Calculated properties

Calculations on the gas-phase dissociative electron attachment e⁻ + TaCl4(OPh) → TaCl3(OPh)⁻ + Cl with B2GP-PLYP-D3(BJ)//ωB97X-D3(BJ) (remark: not checked against measurements) yield a 0 K thermochemical limit for the reaction of 2.33 eV.
Calculations on one N2 molecule in FSG (SiOF) with 7 at.% F (modeled as Si$_{36}$F$_8$O$_{68}$) (at the migration bottleneck of one glass model, inside a ring with 8 Si and 8 O members, centred 2.42 Å from the nearest atom before gas insertion, tightest contact 2.73 Å from guest N to host O) with r2SCAN+rVV10 (remark: the glass is a bond-switching model) yield a hop distance over the barrier of 4.5 angstrom, a largest shift in position of a glass atom from before to after the hop of 0.3 angstrom, a barrier height of that single hop above the higher of its two minima, at coarser numerical settings of 0.10 eV and a single-hop migration barrier from the deeper site (coarser settings) of 0.56 eV.
With r2SCAN+rVV10, we obtain for the band of the Si-H stretch of SiH2 bonded to Ge and Si (2 modes per cell) at the reacting site after the step Si2H6(g) → Si2H5* + H* (at two bonded surface atoms (bare Ge and bare Ge)) on otherwise H-covered Si(110) (1.3 nm² cell) (remark: the product may have lower forms) a harmonic wavenumber of the lowest mode in the band of 2163 cm⁻¹, a harmonic frequency ω of the band's highest-frequency mode of 2185 cm⁻¹, a harmonic frequency (E ⊥ surface) of 2168 cm⁻¹ and an infrared absorption wavenumber (harmonic approx., in-plane field) of 2176 cm⁻¹.
With rev-vdW-DF2, we obtain for the reaction Al(CH3)3I* → Al(CH3)3* + I* on Mo(110) (remark: this method puts whole depositions too far uphill; an adsorbate has partly split; a pose with a barely broken bond is lower) a surface reaction energy ΔE, each adsorbate in its own cell of -1.24 eV.
With r2SCAN+rVV10, we obtain for Mg/Ti co-substituted wurtzite AlN with cation-site fractions of 16.7% Mg and 16.7% Ti (σ = 0, monodomain, single SQS configuration, Al$_{32}$Mg$_8$Ti$_8$N$_{48}$) (remark: not checked against measurements) a C$_{11}$ of 332 GPa, a C$_{12}$ of 140 GPa, a C$_{13}$ of 121 GPa, a C$_{33}$ of 259 GPa and a C$_{44}$ of 102 GPa.
With ωB97M-V//ωB97X-D3(BJ), we obtain for the post-reaction complex of the silylation InF$_3$ + Si$_2$H$_6$ → In(SiH$_3$)F$_2$ + SiH$_3$F in the gas phase (spin multiplicity 1) (remark: not checked against measurements) a H(298 K) − ΣH(free reactants, 298 K) of -199.2 kJ/mol.
Calculations on Y$_\text{Si}$ in zinc-blende SiGe (atomically ordered alloy, global-minimum geometry for each charge state q) with DFT-r2SCAN (remark: not checked against measurements) yield a lowest eigenvalue of the elastic dipole tensor in charge state -1, with the Fermi level at the VBM (positive for lattice expansion) of 4.2 eV, a middle of the three eigenvalues of the elastic dipole P, charge state q = -1, Fermi level pinned at the VBM, P > 0 for expansion of 8.4 eV and a maximum eigenvalue of the elastic dipole tensor P$_{ij}$ for q = -1 and E$_F$ = E$_{VBM}$ (positive = expansive) of 8.4 eV.
Calculations on gas-phase abstraction from NiCl$_2$ by CH$_3$ to form NiCl and CH$_3$Cl with transition-state theory with Eckart tunneling on ωB97M-V//ωB97X-D3(BJ) (remark: not checked against measurements; overstated, as the saddle lies below the reactants) yield a log10 of the high-pressure-limit rate constant (cm³ molecule⁻¹ s⁻¹) at 100 °C of -9.4, a log10 of the high-pressure-limit rate constant (cm³ molecule⁻¹ s⁻¹) at 200 °C of -9.6, a log10 of the high-pressure-limit rate constant (cm³ molecule⁻¹ s⁻¹) at 300 °C of -10.1 and a log10 of the high-pressure-limit rate constant (cm³ molecule⁻¹ s⁻¹) at 400 °C of -10.4.
With B2GP-PLYP-D3(BJ)//ωB97X-D3(BJ), we obtain for the gas-phase negative-ion formation process ScI + e⁻ → I⁻ + Sc (remark: not checked against measurements; a ground state's spin is unsure) a 0 K thermochemical limit for the reaction of 0.15 eV.
With ωB97M-V//ωB97X-D3(BJ), we obtain for gaseous Rh(EtCp)(CO) (name: carbonyl(ethylcyclopentadienyl)rhodium) a contribution of rhodium 4d atomic orbitals to the molecular orbital holding the excess electron in the relaxed anion of 44 %, a contribution of carbon 2p atomic orbitals to the molecular orbital holding the excess electron in the relaxed anion of 30 %, a contribution of rhodium 5s atomic orbitals to the molecular orbital holding the excess electron in the relaxed anion of 17 % and an excess-electron orbital RMS radius (optimised anion) of 1.9 angstrom.
Calculations on MoCl5 adsorbed on a full inhibitor layer of ethanol (bound by EtOH → C2H5O* + ½ H2; 6.7 per nm²), less one molecule per cell, on TiN (100), bare (in-plane cell area 1.78 nm², pressure of the gas 10 Pa) with transition-state theory on r2SCAN+rVV10 (remark: not checked against measurements; with estimated vibrations) yield a log10 of the equilibrium site occupancy (fraction of sites) by the intact molecule at 400 °C, neglecting reactions of 0.0.
Calculations on anatase TiO$_2$:Be,Sb (1 Be and 2 Sb at Ti sites, 8-formula-unit cell) (lowest-energy configuration found, zero stress, space group P1, axes of the ideal anatase cell with a ≤ b) with DFT-PBEsol (remark: not checked against measurements) yield a cell length a of 3.818 angstrom, a b-axis lattice constant of 3.818 angstrom, a lattice parameter c of 9.714 angstrom, a V$_{cell}$/Z of 35.40 Å3 and a maximum angular distortion of the unit cell from 90° of 1.0 degrees.
Calculations on the Cd + I system (two neutral atoms in free space) (lowest electronic state identified) with scalar-relativistic r2SCAN yield an energy of the highest occupied orbital at an internuclear distance of 1.4 Å of -3.77 eV, an energy of the highest occupied orbital at an internuclear distance of 1.5 Å of -4.00 eV, an energy of the highest occupied orbital at an internuclear distance of 1.6 Å of -4.19 eV, an energy of the highest occupied orbital at an internuclear distance of 1.8 Å of -4.51 eV, an energy of the highest occupied orbital at an internuclear distance of 2 Å of -4.80 eV and an energy of the highest occupied orbital at an internuclear distance of 2.2 Å of -5.08 eV.
Calculations on As-substituted Si$_3$Ge (P-4m2, 2.08% of Ge atoms replaced, dopant density 2.5×10²⁰ cm⁻³) (periodically doped ordered alloy, neutral impurities, r2SCAN cell parameters from before doping, excluding SOC) with DFT-r2SCAN (remark: not checked against measurements) yield a ΔE$_{VBM}$ (doped minus undoped, host cores aligned) of -0.015 eV, an unfolded spectral weight of the valence band maximum of 98 %, an As-projected weight of the valence-band edge of 0.3 %, a CBM energy of the doped crystal relative to the pristine CBM, after alignment at the host cores of -0.053 eV, a Bloch character retained by the conduction band edge of 96 % and a CBM weight on As of 2.8 %.
With scalar-relativistic CCSD(T), we obtain for the Nb + Rh system (two neutral atoms in free space) (classical trajectories on the repulsive branch of the lowest potential curve found, at the stated c.m. energy) (remark: not checked against measurements; less sure, as one determinant describes the pair poorly) a transport cross section at 100 eV of 4.42 Å², a transport cross section at 300 eV of 2.99 Å², a transport cross section at 1000 eV of 1.77 Å² and a transport cross section at 3000 eV of 0.943 Å².
With r2SCAN+rVV10//rev-vdW-DF2, we obtain for the reaction SiCl2N(CH3)2* → SiClN(CH3)2* + Cl* on Si-terminated ZrSi2(021) (axes c < a < b) (remark: not checked against measurements) a surface reaction energy ΔE, each adsorbate in its own cell of -0.64 eV.
Calculations on the Si-N bond-breaking reaction in wet etching of silicon nitride by aqueous HF plus H$_3$O⁺ (cluster model Si(NH$_2$)$_2$F-NHSiH$_3$) (3 more waters included explicitly, 1 mol dm⁻³ etchant with its components already associated, proceeds associatively, not by the lowest path found) with PBE0-D3(BJ)/SMD//B3LYP-D4 (remark: this method missed its lab check; ωB97M-V's Si-N barriers are far below those from measured etch rates) yield a maximum Gibbs energy rise from the reactants or any minimum to a later transition state at 25 °C of 30.0 kJ/mol.
Calculations on Zn/Si co-substituted wurtzite AlN with cation-site fractions of 12.5% Zn and 12.5% Si (fully relaxed, single Al$_{36}$Zn$_6$Si$_6$N$_{48}$ SQS) with DFT (LDA) yield a static relative permittivity ε$_r$ normal to c at constant strain of 8.70 and a static dielectric constant parallel to c at constant strain, ε$_∥$^S of 10.06.
With ωB97M-V//r2SCAN+rVV10, we obtain for the reaction [C4H9O3P]H* + RuCp2 → [C4H9O3P]Ru(C5H5)* + CpH (RuCp2 = bis(cyclopentadienyl)ruthenium) at a full inhibitor layer of butylphosphonic acid (bound by BuPO3H2 + OH* → PC4H10O3* + H2O; 0.7 per nm²) on methylated amorphous SiO2 (a model of SiOCH), with 2.8 Si-CH3 and 1.4 OH per nm² (1.45 nm² cell) (remark: not checked against measurements; one patch of a glass that a learned potential made; the slab may have a lower form) a ΔE$_{TS}$ (vs. separated reactants) of 1.86 eV, a barrier height measured from the adsorbed state of 2.69 eV, an energy of the adsorbed products relative to the separated reactants of 0.76 eV and a net reaction energy with reactants and products at infinite separation of 1.78 eV.
With CCSD(T)//ωB97X-D3(BJ), we obtain for the gas-phase dissociative ionization e⁻ + Al(tBu)2 → Al(tBu) + tBu⁺ + 2 e⁻ (remark: not checked against measurements) a 0 K thermochemical limit for the reaction of 8.17 eV.
Calculations on an O atom (of a hydroxyl; neighbours In at 2.12 Å (which has 5 O), In at 2.18 Å (5 O); H at 0.978 Å; 0.98 Å from the defect) at an O vacancy holding two H (charge +2; as one H on metal and a hydroxyl; the missing O was bonded to 3 In and 1 Zn; nearest metals Zn at 1.9 Å, In at 2.2 Å, In at 2.2 Å, In at 2.7 Å and Zn at 3.3 Å) in amorphous ternary oxide containing indium and zinc in a mole ratio of 1 to 1 with HSE06 ΔSCF on r2SCAN geometries (remark: a learned potential made the glass; the structure isn't a minimum in HSE06; without the cell's charged background, about 0.2 eV higher per unit of positive charge) yield an O 1s core-level binding energy shift relative to the O average in the defect-free film of 1.35 eV.
With B2GP-PLYP-D3(BJ)//ωB97X-D3(BJ), we obtain for dissociative electron attachment to gas-phase Hf(SH)$_4$ yielding rearranged Hf(SH)$_3$⁻ and SH (remark: not checked against measurements) a 0 K thermochemical limit for the reaction of 0.61 eV.
With RPBE at r2SCAN's lattice, we obtain for interstitial C next to interstitial H in 4H-SiC in P63mc (4H polytype, charge -1, C1 symmetry) (remark: further local modes may be missing) a carbon–hydrogen bond distance in the defect center of 1.100 angstrom.
With r2SCAN+rVV10, we obtain for the reaction RuCp2 → Ru(C5H5)* + C5H5* (RuCp2 = bis(cyclopentadienyl)ruthenium) on hydroxylated m-ZrO$_2$(-111) with 4.5 bridging OH/nm² (slab cell with a surface area of 1.33 nm²) (remark: this method missed its lab check on barriers; the saddle may be that of another motion) a barrier height measured from the adsorbed state of 2.24 eV and a ΔE$_{TS}$ (vs. separated reactants) of 1.35 eV.